Calculated properties

Calculations on the bond scission of adsorbed MoCl$_2$ that gives MoCl* and Cl* on molybdenum (321) with harmonic transition-state theory on rev-vdW-DF2 (remark: this method missed its lab check on barriers) yield a log10 of the forward rate constant in s⁻¹ (200 °C) of 11.2, a log10 of the forward rate constant in s⁻¹ (300 °C) of 11.5, a log10 of the forward rate constant in s⁻¹ (400 °C) of 11.7 and a log10 of the backward rate constant in s⁻¹ (300 °C, per site at unit coverages) of 8.3. Calculations on the reaction Ir(chd)* + O* → Ir* + cyclo[CH(O)CHCH2CH2CHCH]* on Ir(211) (chd: 1,3-cyclohexadiene) with harmonic transition-state theory on optB88-vdW//rev-vdW-DF2 (remark: the same calculation in rev-vdW-DF2 missed its lab check on barriers; the barrier may be far too high, as the path may not begin at the reactant's lowest pose) yield a log10 of the forward rate constant in s⁻¹ (200 °C, per site at unit coverages) of -23.8, a log10 of the forward rate constant in s⁻¹ (300 °C, per site at unit coverages) of -17.2, a log10 of the forward rate constant in s⁻¹ (400 °C, per site at unit coverages) of -12.7 and a log10 of the backward rate constant in s⁻¹ (300 °C, per site at unit coverages) of -3.6. Calculations on the reaction CCHCCHO* + O* → CCHCCO* + OH* on Ru(10-15) with harmonic transition-state theory on rev-vdW-DF2 (remark: this method missed its lab check on barriers; a much lower path may exist) yield a log10 of the forward rate constant in s⁻¹ (200 °C, per site at unit coverages) of -8.6, a log10 of the forward rate constant in s⁻¹ (300 °C, per site at unit coverages) of -4.7, a log10 of the forward rate constant in s⁻¹ (400 °C, per site at unit coverages) of -2.0 and a log10 of the backward rate constant in s⁻¹ (300 °C, per site at unit coverages) of -1.1. Calculations on the reaction Rh(cod)(Cp)* → Rh(Cp)* + cod* on Rh(211) (cod: 1,5-cyclooctadiene) with harmonic transition-state theory on RPBE//rev-vdW-DF2 (remark: DFT didn't follow the whole path; the reactant is unbound in this method, so this means little) yield a log10 of the forward rate constant in s⁻¹ (200 °C) of 11.2, a log10 of the forward rate constant in s⁻¹ (300 °C) of 11.6 and a log10 of the forward rate constant in s⁻¹ (400 °C) of 11.8. Calculations on the reaction Al(acac)I2* → Al(acac)I* + I* on Al-terminated θ-CuAl2(001) (acac: acetylacetonate) with harmonic transition-state theory on rev-vdW-DF2 (remark: this method missed its lab check on barriers; an adsorbate has partly split) yield a log10 of the forward rate constant in s⁻¹ (200 °C) of 11.3, a log10 of the forward rate constant in s⁻¹ (300 °C) of 11.5 and a log10 of the forward rate constant in s⁻¹ (400 °C) of 11.6. Calculations on *SiF$_3$CH$_3$ → *SiF$_2$CH$_3$ + *F on Mo$_3$Si(110) (Si-terminated) with harmonic transition-state theory on optB88-vdW//rev-vdW-DF2 (remark: the same calculation in rev-vdW-DF2 missed its lab check on barriers) yield a log10 of the forward rate constant in s⁻¹ (200 °C) of 2.2, a log10 of the forward rate constant in s⁻¹ (300 °C) of 3.9, a log10 of the forward rate constant in s⁻¹ (400 °C) of 5.1, a log10 of the backward rate constant in s⁻¹ (300 °C, per site at unit coverages) of 3.8 and a log10 of the reaction probability per collision from the gas (300 °C) of -8.4. With harmonic transition-state theory on optB88-vdW//rev-vdW-DF2, we obtain for the reaction SiCl2N(C(CH3)(NCH3))(CH3)* → SiClN(C(CH3)(NCH3))(CH3)* + Cl* on Si-terminated CoSi2(111) (remark: the same calculation in rev-vdW-DF2 missed its lab check on barriers) a log10 of the forward rate constant in s⁻¹ (200 °C) of 6.3, a log10 of the forward rate constant in s⁻¹ (300 °C) of 7.5, a log10 of the forward rate constant in s⁻¹ (400 °C) of 8.3 and a log10 of the backward rate constant in s⁻¹ (300 °C, per site at unit coverages) of 9.3. Calculations on *CH$_3$CH(CH$_3$)CH(CH$_3$)CH$_3$ → *CH$_3$CH(CH$_3$)C(CH$_3$)CH$_3$ + *H on RuAl(100) (Al-terminated) with harmonic transition-state theory on rev-vdW-DF2 (remark: this method missed its lab check on barriers) yield a log10 of the forward rate constant in s⁻¹ (200 °C) of -5.1, a log10 of the forward rate constant in s⁻¹ (300 °C) of -2.2, a log10 of the forward rate constant in s⁻¹ (400 °C) of -0.2, a log10 of the backward rate constant in s⁻¹ (300 °C, per site at unit coverages) of 0.8 and a log10 of the reaction probability per collision from the gas (300 °C) of -13.8. With harmonic transition-state theory on r2SCAN+rVV10//rev-vdW-DF2, we obtain for the surface reaction SiIN(C(CH$_3$)(NCH$_3$))(CH$_3$)(ads) → Me-amd(ads) + SiI(ads) on RuSi(110) (CsCl structure type, Ru/Si termination) (Me-amd: N,N'-dimethylacetamidinate) (remark: the same calculation in rev-vdW-DF2 missed its lab check on barriers; the saddle has no imaginary mode on a rigid slab) a log10 of the forward rate constant in s⁻¹ (200 °C) of 7.5, a log10 of the forward rate constant in s⁻¹ (300 °C) of 8.3, a log10 of the forward rate constant in s⁻¹ (400 °C) of 8.9 and a log10 of the backward rate constant in s⁻¹ (300 °C, per site at unit coverages) of 10.1. With harmonic transition-state theory on RPBE//rev-vdW-DF2, we obtain for scission of NiF$_2$* into NiF* and F* on the (100) face of the δ phase of Ni$_2$Si terminated by Ni (axes b < a < c) (remark: a pose with a barely broken bond is lower; no saddle, as the path falls straight to the products) a log10 of the forward rate constant in s⁻¹ (200 °C) of 12.2, a log10 of the forward rate constant in s⁻¹ (300 °C) of 12.2 and a log10 of the forward rate constant in s⁻¹ (400 °C) of 12.3. With harmonic transition-state theory on RPBE//rev-vdW-DF2, we obtain for the surface reaction Co(CO)(NO)_ads → Co(NO)_ads + CO_ads at the Al/Co-terminated (110) surface of CoAl (remark: may include the slab's own magnetism) a log10 of the forward rate constant in s⁻¹ (200 °C) of 13.0, a log10 of the forward rate constant in s⁻¹ (300 °C) of 13.1, a log10 of the forward rate constant in s⁻¹ (400 °C) of 13.1 and a log10 of the backward rate constant in s⁻¹ (300 °C, per site at unit coverages) of 7.5. With harmonic transition-state theory on r2SCAN+rVV10//rev-vdW-DF2, we obtain for the decomposition of chemisorbed or physisorbed CH$_3$CH(CH$_3$)NCCH to surface-bound CH$_3$C(CH$_3$)NCCH and H on Co/Si-terminated CoSi(100) (remark: the same calculation in rev-vdW-DF2 missed its lab check on barriers; the slab's lower magnetic state isn't used) a log10 of the forward rate constant in s⁻¹ (200 °C) of 2.1, a log10 of the forward rate constant in s⁻¹ (300 °C) of 3.9, a log10 of the forward rate constant in s⁻¹ (400 °C) of 5.3 and a log10 of the backward rate constant in s⁻¹ (300 °C, per site at unit coverages) of 9.2. Calculations on the reaction CHCC* → CCC* + H* on Ni(111) with harmonic transition-state theory on optB88-vdW//rev-vdW-DF2 (remark: the same calculation in rev-vdW-DF2 missed its lab check on barriers) yield a log10 of the forward rate constant in s⁻¹ (200 °C) of 1.6, a log10 of the forward rate constant in s⁻¹ (300 °C) of 3.7, a log10 of the forward rate constant in s⁻¹ (400 °C) of 5.2 and a log10 of the backward rate constant in s⁻¹ (300 °C, per site at unit coverages) of 6.6. Calculations on the dissociation of adsorbed SiIOCH(CH$_3$)$_2$ into adsorbed CH$_3$CH(CH$_3$)O and SiI on the Si-terminated C54 TiSi$_2$(111) surface with harmonic transition-state theory on RPBE//rev-vdW-DF2 yield a log10 of the forward rate constant in s⁻¹ (200 °C) of 0.9, a log10 of the forward rate constant in s⁻¹ (300 °C) of 2.8, a log10 of the forward rate constant in s⁻¹ (400 °C) of 4.1 and a log10 of the backward rate constant in s⁻¹ (300 °C, per site at unit coverages) of 6.4. Calculations on the reaction MoHCp2* → MoCp2* + H* on Mo/Si-terminated tetragonal MoSi2(110) with harmonic transition-state theory on r2SCAN+rVV10//rev-vdW-DF2 (remark: the same calculation in rev-vdW-DF2 missed its lab check on barriers) yield a log10 of the forward rate constant in s⁻¹ (200 °C) of 7.0, a log10 of the forward rate constant in s⁻¹ (300 °C) of 8.2, a log10 of the forward rate constant in s⁻¹ (400 °C) of 9.0 and a log10 of the backward rate constant in s⁻¹ (300 °C, per site at unit coverages) of 7.6. With harmonic transition-state theory on r2SCAN+rVV10//rev-vdW-DF2, we obtain for N(CH$_3$)$_2$(ads) → CH$_3$NCH$_2$(ads) + H(ads) on TiSi(210) (Si termination, b < c < a setting) (remark: the same calculation in rev-vdW-DF2 missed its lab check on barriers) a log10 of the forward rate constant in s⁻¹ (200 °C) of 3.1, a log10 of the forward rate constant in s⁻¹ (300 °C) of 4.8, a log10 of the forward rate constant in s⁻¹ (400 °C) of 6.0 and a log10 of the backward rate constant in s⁻¹ (300 °C, per site at unit coverages) of 5.4. With harmonic transition-state theory on rev-vdW-DF2, we obtain for Ta(NH)Br* → Ta(HBr)N* on the N-terminated ε-TaN(10$\bar{1}$1) surface (remark: this method missed its lab check on barriers) a log10 of the forward rate constant in s⁻¹ (200 °C) of -14.4, a log10 of the forward rate constant in s⁻¹ (300 °C) of -9.5, a log10 of the forward rate constant in s⁻¹ (400 °C) of -6.1 and a log10 of the backward rate constant in s⁻¹ (300 °C) of 9.3. Calculations on the CH$_3$CHCO* + O* → CH$_2$CHCO* + OH* step on the (0001) surface of Co with harmonic transition-state theory on rev-vdW-DF2 (remark: this method missed its lab check on barriers) yield a log10 of the forward rate constant in s⁻¹ (200 °C, per site at unit coverages) of 0.4, a log10 of the forward rate constant in s⁻¹ (300 °C, per site at unit coverages) of 2.5, a log10 of the forward rate constant in s⁻¹ (400 °C, per site at unit coverages) of 4.1 and a log10 of the backward rate constant in s⁻¹ (300 °C, per site at unit coverages) of 2.6. Calculations on the reaction CCN* → CN* + C* on Al/Ir-terminated IrAl(110) with harmonic transition-state theory on RPBE//rev-vdW-DF2 (remark: the surface itself rearranges) yield a log10 of the forward rate constant in s⁻¹ (200 °C) of -2.5, a log10 of the forward rate constant in s⁻¹ (300 °C) of 0.2, a log10 of the forward rate constant in s⁻¹ (400 °C) of 2.0 and a log10 of the backward rate constant in s⁻¹ (300 °C, per site at unit coverages) of 3.4. With harmonic transition-state theory on RPBE//rev-vdW-DF2, we obtain for the reaction AlCl* + H* → Al* + HCl* on Al-terminated Al3Ta(110) (remark: probably too high; only an estimate, as no saddle converged) a log10 of the forward rate constant in s⁻¹ (200 °C, per site at unit coverages) of 3.7, a log10 of the forward rate constant in s⁻¹ (300 °C, per site at unit coverages) of 5.7, a log10 of the forward rate constant in s⁻¹ (400 °C, per site at unit coverages) of 7.1 and a log10 of the backward rate constant in s⁻¹ (300 °C, per site at unit coverages) of 12.2. With harmonic transition-state theory on r2SCAN+rVV10//rev-vdW-DF2, we obtain for the reaction acac* → CH3C(CH)O* + CH3CO* on Cu(111) (acac: acetylacetonate) (remark: the same calculation in rev-vdW-DF2 missed its lab check on barriers) a log10 of the forward rate constant in s⁻¹ (200 °C) of -0.7, a log10 of the forward rate constant in s⁻¹ (300 °C) of 1.5, a log10 of the forward rate constant in s⁻¹ (400 °C) of 3.1 and a log10 of the backward rate constant in s⁻¹ (300 °C, per site at unit coverages) of 9.2. Calculations on the reaction CH3C(CH2)NH2* → CH3C(CH)NH2* + H* on Al/Ni-terminated NiAl(110) with harmonic transition-state theory on r2SCAN+rVV10//rev-vdW-DF2 (remark: the same calculation in rev-vdW-DF2 missed its lab check on barriers) yield a log10 of the forward rate constant in s⁻¹ (200 °C) of 7.9, a log10 of the forward rate constant in s⁻¹ (300 °C) of 8.4, a log10 of the forward rate constant in s⁻¹ (400 °C) of 8.8, a log10 of the backward rate constant in s⁻¹ (300 °C, per site at unit coverages) of 7.1 and a log10 of the reaction probability per collision from the gas (300 °C) of -0.4. With harmonic transition-state theory on r2SCAN+rVV10//rev-vdW-DF2, we obtain for the reaction TiBr4* → TiBr3* + Br* on Al-terminated γ-TiAl(110) (remark: the same calculation in rev-vdW-DF2 missed its lab check on barriers; the slab's lower magnetic state isn't used) a log10 of the forward rate constant in s⁻¹ (200 °C) of 8.4, a log10 of the forward rate constant in s⁻¹ (300 °C) of 9.2, a log10 of the forward rate constant in s⁻¹ (400 °C) of 9.8 and a log10 of the reaction probability per collision from the gas (300 °C) of 0.0.